| Compound | System | Functional | Remark | Result |
|---|---|---|---|---|
| Si(100)-(2×1):H with one H on each dimer atom | etch step Cl2(g) → Cl (on a further Si) + Cl (on the site's own Si and its neighbour Si), with the surface's Si-Si parted (the first reaction of Cl2 near the Si-H end group's bond of (*Si)2(*SiH)SiH), surface unit cell of 1.18 nm² | r²SCAN+rVV10 | - | Cl-Cl distance at the transition state, a bond that the reaction breaks 2.25 Å; lower limit of the imaginary vibrational frequency at the transition state 135 1/cm |
| dissociation of adsorbed CH2CHCH into CHCHCH* and H* on Si-terminated t-MoSi2(112) (tetragonal) | - | harmonic transition-state theory on r²SCAN+rVV10//rev-vdW-DF2 | the same calculation in rev-vdW-DF2 missed its lab check on barriers | decadic logarithm of the forward rate coefficient in s⁻¹ at 200 °C -1.4; decadic logarithm of the forward rate coefficient in s⁻¹ at 300 °C 1.1; decadic logarithm of the forward rate coefficient in s⁻¹ at 400 °C 3.0; base-10 logarithm of the per-site reverse rate constant in s⁻¹ at 300 °C and unit coverages 2.8 |
| electron-impact dissociative attachment of RuI2(CO) gas forming RuI(CO) and I⁻ | - | CCSD(T)//ωB97X-D3(BJ) | not checked against measurements; a ground state's spin is unsure | thermochemical reaction threshold ΔE(0 K) -0.55 eV |
| Pca2_1 Hf0.5Zr0.5O2 (001) slab in vacuum (6 cation layers) | polar axis c, Hf and Zr in alternate planes, at -1.5% biaxial strain, with 1 × (OH⁻ added on the positive face and H⁺ added on the negative face) per 26 Å² cell | one-shot HSE06 on r²SCAN+rVV10 orbitals and geometries | not checked against measurements | surface energy σ (mean of both faces, relative to the equally strained crystal and free H2O at 0 K) 1.2 J m⁻²; energy relative to the bulk monoclinic (P21/c) phase without strain and free H2O at 0 K 416.3 meV per cation; bulk energy difference ΔE (equally strained parent crystal minus unstrained monoclinic P21/c) 88.9 meV per cation |
| pristine (0001) facet of α-phase Al2O3 | surface Al atom (bonded to 3 O, and to Cl of the adsorbate; 0.2 Å above the adsorbate-free surface's top heavy atom; one of 3 alike) beside reacted SiHCl3 (split into Cl2HSi (on Al and O) and Cl (on Al)), surface coverage 0.73 nm⁻² | HSE06 ΔSCF on r²SCAN+rVV10 geometries | its lab check passed, but had no case like this; its calibration, in a metal, may not carry over; other products may be lower | Al 2p3/2 binding energy (referenced to the vacuum level of the adsorbate-free surface, calibrated to one measured line) 78.90 eV |
| CuCl2(001) slab | reaction Cu(NH3)* + NH3(g) → Cu(NH3)2* at a top Cu atom (originally bonded to 4 Cl), surface unit cell of 1.67 nm² | rev-vdW-DF2//r²SCAN+rVV10 | not checked against measurements; a lower magnetic state may exist; a state may be metastable; its electronic state is in doubt | reaction energy of ligand uptake -0.61 eV |
| the gas-phase dissociative ionization e⁻ + Mo(allyl)(CO) → Mo(allyl)⁺ + CO + 2 e⁻ | - | r²SCAN-D4//ωB97X-D3(BJ) | not checked against measurements; a ground state's spin is unsure | thermochemical reaction threshold ΔE(0 K) 7.93 eV |
| O-vacancy defect near the interface of an amorphous SiO2 film on amorphous InGaZnO4 (model #2) | d_int = 3.2 Å (in a-InGaZnO4, from interface #1) | TASK | one site in one model; a metastable level in HSE06; the glass itself may hold the carrier; a nearby site is lower; a lower state of another sort isn't counted; a lower structure may be missing; the same calculation in HSE06 missed its lab check | Fermi level above the amorphous InGaZnO4 VBM at which charge states +2 and +1 have equal formation energy 1.82 eV |
| polar Pca2₁ phase of HfO2 with 12.5 cat.% Gd and compensating vacancies on 3.12% of O sites | (001) film, εxx = εyy = +2%, single SQS cell (Hf28Gd4O62) | r²SCAN+rVV10 | - | density (ρ) 9.804 g cm⁻³; effective IR-active phonon frequency 268 1/cm |
| amorphous GaZnO_x (Ga/Zn = 1/1) | H atom (neighbours Zn at 1.67 Å (which has 3 O), Zn at 1.90 Å (4 O); nearest O at 2.24 and 2.54 Å) at interstitial H (charge 0; as H on metal; nearest metals Zn at 1.7 Å, Zn at 1.9 Å, Ga at 3.1 Å, Zn at 3.4 Å and Ga at 3.6 Å) | DFT-r2SCAN | a learned potential made the glass; the structure isn't a minimum in HSE06; this form is never the stable one in HSE06 | s-projected atomic spin population (PAW sphere) 0.179 electrons |
| amorphous InGaZnO_x (In/Ga/Zn molar ratio 1/1/2) | O atom (bonded to 1 In, 2 Ga and 1 Zn; to 1 In and 2 Ga without the defect; 3.32 Å from the defect) at an O vacancy (charge 0; the missing O was bonded to 1 In, 1 Ga and 2 Zn; nearest metals In at 1.5 Å, Zn at 2.2 Å, Zn at 2.3 Å, Ga at 2.7 Å and Zn at 3.5 Å) | LAK on r²SCAN geometries | such values missed their lab check; a learned potential made the glass | ¹⁷O NMR quadrupolar coupling parameter C_Q 2.96 MHz |
| amorphous HfO2 with 6.7 OH/nm² | reaction [C4H9S]* + HfCp2Cl2 → Cl* + [C4H9S]Hf(C5H5)2Cl (HfCp2Cl2 = dichlorobis(cyclopentadienyl)hafnium) at a full inhibitor layer of butanethiol (bound by BuSH + OH* → C4H9S* + H2O; 3.3 per nm²), less one molecule per cell,, 1.19 nm² slab cell, gas phase at 10 Pa | transition-state theory on rev-vdW-DF2//r²SCAN+rVV10 | not checked against measurements; from a constrained structure, not a true saddle; one patch of a glass that a learned potential made; the constraint may raise the top; the products lie above the transition state; with estimated vibrations | log10 of the forward rate constant from the adsorbed state (s⁻¹) at 250 °C 3.6 |